Simulation summary

amorphous InGaZnO_x (In/Ga/Zn molar ratio 2/1/3), O atom (bonded to 3 Zn; to 1 In and 3 Zn without the defect; 2.66 Å from the defect) at an O vacancy holding two H (charge 0; as two H on metals; the missing O was bonded to 3 In and 1 Zn; nearest metals In at 2.0 Å, Zn at 2.3 Å, In at 2.5 Å, In at 2.5 Å and Zn at 2.6 Å) by DFT (r2SCAN) (remark: not checked against measurements; a learned potential made the glass; with the core hole its sign may differ) => initial-state O 1s core-level shift (CLS) from the mean O binding energy in the defect-free film 0.02 eV, ΔE_B(O 1s, initial state) with respect to the same site in the defect-free cell -0.21 eV
amorphous InGaZnO_x (In/Ga/Zn molar ratio 3/2/1), O atom (bonded to 1 In and 2 Ga; 3.14 Å from the defect) at an O vacancy holding one H (charge -1; as H on metal; the missing O was bonded to 1 In, 1 Ga and 1 Zn; nearest metals Zn at 1.9 Å, Ga at 1.9 Å, In at 2.2 Å, Ga at 3.2 Å and In at 3.7 Å) by DFT (r2SCAN) (remark: not checked against measurements; a learned potential made the glass; metals trap two of the electrons, and in HSE06 such forms are almost never as stable as charge +1; without the cell's charged background, about 0.2 eV higher per unit of positive charge; with the core hole its sign may differ) => initial-state O 1s core-level shift (CLS) from the mean O binding energy in the defect-free film 0.26 eV, ΔE_B(O 1s, initial state) with respect to the same site in the defect-free cell -0.03 eV
amorphous InGaZnO_x (In/Ga/Zn molar ratio 2/3/1), O atom (bonded to 1 Ga and 3 Zn; 3.35 Å from the defect) at an O vacancy (charge 0; the missing O was bonded to 2 Ga and 1 Zn; nearest metals Ga at 1.6 Å, Ga at 1.7 Å, Zn at 2.7 Å, Ga at 3.4 Å and Zn at 3.5 Å) by DFT (r2SCAN) (remark: not checked against measurements; a learned potential made the glass; with the core hole its sign may differ) => initial-state O 1s core-level shift (CLS) from the mean O binding energy in the defect-free film 0.74 eV, ΔE_B(O 1s, initial state) with respect to the same site in the defect-free cell 0.14 eV
amorphous InGaZnO_x (In/Ga/Zn molar ratio 10/1/1), O atom (bonded to 4 In; 2.78 Å from the defect) at interstitial H (charge +1; as a hydroxyl; nearest metals Zn at 2.5 Å, In at 2.7 Å, In at 2.8 Å, In at 2.8 Å and In at 3.4 Å) by DFT (r2SCAN) (remark: not checked against measurements; a learned potential made the glass; without the cell's charged background, about 0.2 eV higher per unit of positive charge; with the core hole its sign may differ) => initial-state O 1s core-level shift (CLS) from the mean O binding energy in the defect-free film 0.19 eV, ΔE_B(O 1s, initial state) with respect to the same site in the defect-free cell 0.10 eV
amorphous In-Ga mixed oxide with a molar In-to-Ga ratio of 2:1, O atom (bonded to 1 In and 2 Ga; 3.15 Å from the defect) at an O vacancy (charge +2; the missing O was bonded to 3 Ga; nearest metals Ga at 2.2 Å, Ga at 2.5 Å, Ga at 2.6 Å, Ga at 2.8 Å and Ga at 3.1 Å) by DFT (r2SCAN) (remark: not checked against measurements; a learned potential made the glass; the structure isn't a minimum in HSE06; without the cell's charged background, about 0.2 eV higher per unit of positive charge; with the core hole its sign may differ) => initial-state O 1s core-level shift (CLS) from the mean O binding energy in the defect-free film 0.78 eV, ΔE_B(O 1s, initial state) with respect to the same site in the defect-free cell 0.46 eV
amorphous In-Ga oxide (In:Ga = 3:1), O atom (bonded to 4 In; 2.91 Å from the defect) at interstitial H (charge +1; as a hydroxyl; nearest metals In at 2.4 Å, In at 2.4 Å, In at 2.8 Å, In at 2.9 Å and In at 2.9 Å) by DFT (r2SCAN) (remark: not checked against measurements; a learned potential made the glass; without the cell's charged background, about 0.2 eV higher per unit of positive charge; with the core hole its sign may differ) => initial-state O 1s core-level shift (CLS) from the mean O binding energy in the defect-free film 0.34 eV, ΔE_B(O 1s, initial state) with respect to the same site in the defect-free cell 0.20 eV
amorphous In-Zn mixed oxide with a molar In-to-Zn ratio of 1:2, O atom (bonded to 1 In and 3 Zn; 2.86 Å from the defect) at an O vacancy (charge 0; the missing O was bonded to 2 In and 2 Zn; nearest metals Zn at 1.5 Å, Zn at 1.6 Å, In at 2.3 Å, In at 2.6 Å and Zn at 2.9 Å) by DFT (r2SCAN) (remark: not checked against measurements; a learned potential made the glass; with the core hole its sign may differ) => initial-state O 1s core-level shift (CLS) from the mean O binding energy in the defect-free film -0.24 eV, ΔE_B(O 1s, initial state) with respect to the same site in the defect-free cell 0.05 eV
amorphous In-Zn mixed oxide with a molar In-to-Zn ratio of 1:1, O atom (bonded to 4 In; 3.83 Å from the defect) at interstitial H (charge +1; as a hydroxyl; nearest metals Zn at 2.5 Å, Zn at 2.5 Å, In at 2.7 Å, In at 3.0 Å and In at 3.0 Å) by DFT (r2SCAN) (remark: not checked against measurements; a learned potential made the glass; without the cell's charged background, about 0.2 eV higher per unit of positive charge; with the core hole its sign may differ) => initial-state O 1s core-level shift (CLS) from the mean O binding energy in the defect-free film 0.14 eV, ΔE_B(O 1s, initial state) with respect to the same site in the defect-free cell 0.01 eV